{"formula": "Y₂RuIr₃Ga₄", "sg": "P4̄m2", "xc": "DFT-r2SCAN", "Y 4d partial density of states at the Fermi level per eV per Y atom": 0.44, "Ru 4d partial density of states at the Fermi level per eV per Ru atom": 0.57, "Ir 5d partial density of states at the Fermi level per eV per Ir atom": 0.39, "Ga 4s partial density of states at the Fermi level per eV per Ga atom": 0.052, "Ga 4p partial density of states at the Fermi level per eV per Ga atom": 0.31}
{"formula": "BaMg₉Zn₂", "sg": "I4₁/amd", "xc": "DFT-r2SCAN", "shear modulus G [GPa]": 31.8, "elastic modulus (E) [GPa]": 74.7, "Poisson's ratio ν": 0.17, "D_calc [g cm⁻³]": 2.85, "modulus of hydrostatic compression [GPa]": 38.2, "universal anisotropic index": 0.01}
{"formula": "YHfGe", "sg": "I4/mmm", "xc": "DFT-r2SCAN", "colour parameter L*": 73, "redness (a*)": -1, "CIE b*": 5, "chroma (C*ab)": 5}
{"formula": "TiAu3Zn", "sg": "C2/m", "xc": "DFT-r2SCAN", "Ti magnetic moment [μB]": 1.01}
{"formula": "ScHfZrIn", "sg": "P4/nmm", "xc": "DFT-r2SCAN", "per-atom electron population of the occupied Sc(3d) states": 1.8, "normalized first moment of the occupied Sc 3d projected density of states about EF [eV]": -1.06, "per-atom electron population of the occupied Hf(5d) states": 3.0, "normalized first moment of the occupied Hf 5d projected density of states about EF [eV]": -1.51, "per-atom electron population of the occupied Zr(4d) states": 3.2, "normalized first moment of the occupied Zr 4d projected density of states about EF [eV]": -1.33}
{"formula": "Nb₃Mo₅", "sg": "Imm2", "xc": "DFT-r2SCAN", "unscreened plasma frequency [eV]": 6.94, "Fermi-surface rms average of vF [×10⁵ m/s]": 7.94, "bulk resistivity × electron mean free path [×10⁻¹⁶ Ω m²]": 8.54, "lowest plasma frequency ωp [eV]": 5.98, "maximum plasma frequency [eV]": 7.39, "ρ × λ (best axis) [×10⁻¹⁶ Ω m²]": 7.46}
{"formula": "C₁₄H₁₅NO₂", "sg": "P1̄", "xc": "r²SCAN + SOC", "electronic band gap at the r2SCAN+SOC level [eV]": 3.01}
{"formula": "MnGaBrCl₄", "sg": "C2/m", "xc": "r²SCAN+U+rVV10 shifted to the HSE06 gap", "refractive index n (λ → ∞)": 1.75, "clamped-ion dielectric permittivity ε(∞)": 3.07, "refractive index n (λ = 589 nm)": 1.78, "static electronic birefringence": 0.086, "birefringence (λ = 589 nm)": 0.098, "Abbe coefficient": 33}
{"formula": "GaZrF5", "sg": "C2/c", "xc": "DFT-r2SCAN", "per-atom electron population of the occupied F(2p) states": 5.5, "barycentre of the filled part of the F 2p band referenced to the valence band edge Ev [eV]": -4.46}
{"formula": "MoFe₄Al₃", "sg": "P4/mmm", "xc": "DFT-r2SCAN", "bulk modulus [GPa]": 136}
{"formula": "Au₈Al₂Ge", "sg": "C2/m", "xc": "DFT-r2SCAN", "spectral reflectance R(λ) at 450 nm [%]": 70, "spectral reflectance R(λ) at 550 nm [%]": 74, "spectral reflectance R(λ) at 633 nm [%]": 76, "spectral reflectance R(λ) at 650 nm [%]": 76}
{"formula": "Cr3Rh3Ir2", "sg": "Immm", "xc": "DFT-r2SCAN", "Ir magnetic moment [μB]": -0.40}